Within r²SCAN+rVV10, one Ar atom in vitreous GeSe (at one cell's lowest site, centred 2.74 Å from the nearest atom of the undisturbed glass, closest contact Ar to Se 3.34 Å, at rest) (remark: a learned potential made the glass) is found to have an argon partial charge from Bader analysis of -0.05 e, a maximum displacement d_max of any glass atom of 0.60 Å and a strain energy E_strain of the host glass of 0.18 eV.